DFT results

When Rb3Nb3O6(BO3)2 (P31m, no. 157) is calculated with DFT-PBEsol, the least principal strain coefficient in a field along the polar axis is -7.3 pC/N, the largest coupling of a shear thickness vibration is 28.7 %, the largest transverse coefficient e31,f of a clamped film is 2.52 C/m² and the largest harvesting figure e31,f²/ε is 20.7 GPa.
When Li2SnSb2 (I-42d) is calculated with DFT-r2SCAN, the formation energy is -0.35 eV per atom.
We ran DFT-r2SCAN on Lu3GaO6 (R-3, no. 148) and found that its density is 8.99 g/cm³, its energy above competing phases is 27 meV/atom and its cohesive energy is 6.69 eV/atom.
When LiScTeSe (P3m1) is calculated with r2SCAN+rVV10, the formation energy is -1.55 eV per atom.
When strontium hydroxide chloride (Sr(OH)Cl) (P63mc, no. 186) is calculated with DFT-r2SCAN, the volume is 18.6 Å³ per atom.
We ran r2SCAN+rVV10 on KSr3H3I4 (Pmm2, no. 25) and found that its theoretical least direct gap is 3.70 eV.
We ran the learned potential PET-MAD, at its own relaxed structure and not DFT's on Zn2HfN2 (R-3m) and found that its volume in a learned potential, at its own relaxed structure is 15.28 Å³ per atom, its formation energy in a learned potential, at its own relaxed structures is -0.752 eV per atom and its energy above rivals in a learned potential, at its own relaxed structures is 198 meV per atom.
We ran DFT-HSE06 on Rb2ZnTiO4 (P21) and found that its theoretical least direct gap is 5.49 eV.
When Cs2AgScCl6 (Fm-3m, no. 225) is calculated with r2SCAN+rVV10, the volume is 27.9 Å³ per atom.
We ran derived from VASP (r2SCAN) and from harmonic phonons (PBEsol) on LiTaB4 (P6/mmm, no. 191) and found that its harmonic heat capacity per volume at 298 K by PBEsol is 2.79 MJ/(m³·K).
When 6R-lead(II) iodide (R-3m, no. 166) is calculated with rev-vdW-DF2, the net magnetic moment is 0.00 μB per atom.
We ran r2SCAN+rVV10 on lithium aluminum chloride (LiAlCl4) (P2/c, no. 13) and found that its density is 2.47 g/cm³ and its cohesive energy is 3.67 eV/atom.
When BaPdH3 (Pm-3m, no. 221) is calculated with BEEF-vdW, the net magnetic moment is 0.00 μB per atom.
When Ca2Pt2Ge (Immm) is calculated with DFT-r2SCAN, the formation energy is -1.00 eV per atom.
We ran DFT-r2SCAN on lithium metasilicate (Li2SiO3) (Cmc21, no. 36) and found that its largest coupling of a longitudinal thickness vibration is 13.0 %, its largest longitudinal piezoelectric strain coefficient is 10.1 pC/N, its largest longitudinal piezoelectric stress coefficient is 1.23 C/m², its largest longitudinal piezoelectric voltage coefficient is 128.2 mV m/N, its hydrostatic piezoelectric coefficient is 2.4 pC/N and its largest piezoelectric shear coefficient is 11.5 pC/N.
When MgTiCl6 (R-3, no. 148) is calculated with r2SCAN+rVV10, the net magnetic moment is 0.00 μB per atom.